Computed values

* GeNi2PdPtSi (space group P4mm), -2.4% uniaxial strain along [110], other dimensions held: r2SCAN near-Fermi-level density of states (DOS, window half-width ≈ 0.2 eV) 0.165 states/eV per atom, strain-induced change in total energy 8.014 meV/atom, uniaxial normal stress (compression negative) -8.518 GPa
* SiP (space group I4mm): LDA near-Fermi-level density of states (DOS, window half-width ≈ 0.2 eV) 0.190 states/eV per atom, Fermi-surface average of vF 14.83 10⁵ m/s, intraband plasma frequency ωp (isotropic average) 8.341 eV, Drude ħω_p (ab-plane component) 9.916 eV, c-axis unscreened plasma energy 3.476 eV, directionally averaged resistivity–mean free path product 10.32 10⁻¹⁶ Ω m²
* GaRh2Ta (space group I4/mmm): mBEEF near-Fermi-level density of states (DOS, window half-width ≈ 0.2 eV) 0.311 states/eV per atom, Fermi-surface average of vF 3.398 10⁵ m/s
* AgCaMgY (space group F-43m), +2.4% uniaxial strain along [110]: LDA near-Fermi-level density of states (DOS, window half-width ≈ 0.2 eV) 0.778 states/eV per atom, Fermi-surface average of vF 3.945 10⁵ m/s
* Co3TaTi4 (space group P4/mmm), +1.6% uniaxial strain along [110]: optB86b-vdW near-Fermi-level density of states (DOS, window half-width ≈ 0.2 eV) 1.036 states/eV per atom, strain-induced change in total energy 1.371 meV/atom, uniaxial normal stress (compression negative) 2.149 GPa
* Ga2HfMo5 (space group P-4m2): r2SCAN near-Fermi-level density of states (DOS, window half-width ≈ 0.2 eV) 0.544 states/eV per atom
* AlGeMn2 (space group I4mm): r2SCAN+rVV10 (remark: doubtful: the cells may be in different spin or electronic states, so their differences needn't come from the stated change) near-Fermi-level density of states (DOS, window half-width ≈ 0.2 eV) 0.581 states/eV per atom, Fermi-surface average of vF 2.118 10⁵ m/s
* AgAuBaCa (space group Amm2): HSE06 near-Fermi-level density of states (DOS, window half-width ≈ 0.2 eV) 0.569 states/eV per atom, Fermi-surface average of vF 4.871 10⁵ m/s
* CoFeLaP2 (space group I-4m2): HSE12s near-Fermi-level density of states (DOS, window half-width ≈ 0.2 eV) 0.267 states/eV per atom
* Au2CuMg3 (space group Cmmm), on the lattice of Mg3Ir2Cu: LDA near-Fermi-level density of states (DOS, window half-width ≈ 0.2 eV) 0.261 states/eV per atom
* SnTe3 (space group P4/mmm): r2SCAN+SOC (remark: doubtful) near-Fermi-level density of states (DOS, window half-width ≈ 0.2 eV) 0.502 states/eV per atom
* In2Se (space group P-3m1): HSE06 near-Fermi-level density of states (DOS, window half-width ≈ 0.2 eV) 0.263 states/eV per atom, Fermi-surface average of vF 8.917 10⁵ m/s
* MgZr3 (space group Pm-3m): PBEsol+SOC near-Fermi-level density of states (DOS, window half-width ≈ 0.2 eV) 1.044 states/eV per atom
* Ca2Sb2Sn (space group Immm): optB86b-vdW near-Fermi-level density of states (DOS, window half-width ≈ 0.2 eV) 0.374 states/eV per atom
* AlNSc2 (space group P6_3/mmc): N12 near-Fermi-level density of states (DOS, window half-width ≈ 0.2 eV) 0.563 states/eV per atom
* Ti3C2 (space group P-3m1), on the lattice of Zr3C2: PBEsol (remark: doubtful: a control may not isolate what it is meant to, or may not be quite as described) near-Fermi-level density of states (DOS, window half-width ≈ 0.2 eV) 0.664 states/eV per atom, intraband plasma frequency ωp (isotropic average) 2.749 eV, Drude ħω_p (ab-plane component) 3.049 eV, c-axis unscreened plasma energy 2.022 eV, directionally averaged resistivity–mean free path product 19.44 10⁻¹⁶ Ω m², ρλ perpendicular to the c-axis 15.61 10⁻¹⁶ Ω m²
* Ge4PdPt (space group P4/mmm), on the lattice of PtPdSn4: r2SCAN near-Fermi-level density of states (DOS, window half-width ≈ 0.2 eV) 0.537 states/eV per atom
* Ag3Al (space group Imm2): PBEsol near-Fermi-level density of states (DOS, window half-width ≈ 0.2 eV) 0.273 states/eV per atom, Fermi-surface average of vF 10.31 10⁵ m/s
* VMo3N4 (space group P-6m2), +1.2% shear strain between [0001] and [1-100]: PBEsol near-Fermi-level density of states (DOS, window half-width ≈ 0.2 eV) 0.364 states/eV per atom, strain-induced change in total energy 1.076 meV/atom, shear stress τ 3.062 GPa
* AgSn (space group P4/nmm): WC near-Fermi-level density of states (DOS, window half-width ≈ 0.2 eV) 0.427 states/eV per atom
* Sc2SbBi (space group P63/mmc), +1.5% biaxial strain in the (0001) plane: rSCAN near-Fermi-level density of states (DOS, window half-width ≈ 0.2 eV) 0.190 states/eV per atom
* SSbZn (space group Pmn2_1), on the lattice of CoSbS: AM05 near-Fermi-level density of states (DOS, window half-width ≈ 0.2 eV) 0.341 states/eV per atom
* Ag7Cu (space group Fm-3m), on the lattice of Pt7Cu: SG4 near-Fermi-level density of states (DOS, window half-width ≈ 0.2 eV) 0.271 states/eV per atom
* CGd3Sc (space group Pm-3m): optB86b-vdW+U near-Fermi-level density of states (DOS, window half-width ≈ 0.2 eV) 1.234 states/eV per atom, spin polarisation near the Fermi level 18.83 %, maximum site-projected spin moment 7.031 μ_B
* CaPtGeSi2 (space group I4mm): PBEsol near-Fermi-level density of states (DOS, window half-width ≈ 0.2 eV) 0.268 states/eV per atom, G_Hill 39.78 GPa, Young's modulus (Voigt–Reuss–Hill average) 105.9 GPa, C11 146.6 GPa, C12 73.15 GPa, C13 82.99 GPa
* Sc2B (space group P-3m1), on the lattice of Sc2C: optPBE-vdW near-Fermi-level density of states (DOS, window half-width ≈ 0.2 eV) 1.489 states/eV per atom, Fermi-surface average of vF 2.033 10⁵ m/s
* WNbMo6 (space group Amm2): sX-LDA near-Fermi-level density of states (DOS, window half-width ≈ 0.2 eV) 0.434 states/eV per atom
* Co4FeMn (space group P6/mmm), +2.4% uniaxial strain along [0001], other dimensions held: LDA (remark: doubtful) near-Fermi-level density of states (DOS, window half-width ≈ 0.2 eV) 1.171 states/eV per atom, spin polarisation near the Fermi level -29.67 %, maximum site-projected spin moment 2.583 μ_B
* CuSnS3 (space group R-3): HSE06+D3(BJ) near-Fermi-level density of states (DOS, window half-width ≈ 0.2 eV) 0.475 states/eV per atom
* GaLaPd2 (space group R-3m), on the lattice of LaPd2Sn: r2SCAN near-Fermi-level density of states (DOS, window half-width ≈ 0.2 eV) 0.547 states/eV per atom, Fermi-surface average of vF 5.644 10⁵ m/s, intraband plasma frequency ωp (isotropic average) 5.173 eV, Drude ħω_p (ab-plane component) 5.884 eV, c-axis unscreened plasma energy 3.320 eV, directionally averaged resistivity–mean free path product 12.57 10⁻¹⁶ Ω m²
* MoNiGa (space group I4mm), on the lattice of TaNiGa: r2SCAN+rVV10 near-Fermi-level density of states (DOS, window half-width ≈ 0.2 eV) 0.639 states/eV per atom, Fermi-surface average of vF 3.720 10⁵ m/s, intraband plasma frequency ωp (isotropic average) 4.702 eV, Drude ħω_p (ab-plane component) 5.080 eV, c-axis unscreened plasma energy 3.836 eV, directionally averaged resistivity–mean free path product 10.30 10⁻¹⁶ Ω m²
* CoMn (space group Pmma), +0.5% biaxial strain in the (001) plane: HSE06 near-Fermi-level density of states (DOS, window half-width ≈ 0.2 eV) 0.437 states/eV per atom, Fermi-surface average of vF 5.699 10⁵ m/s, strain-induced change in total energy 1.095 meV/atom, ⟨σ∥⟩ (tension positive) 3.384 GPa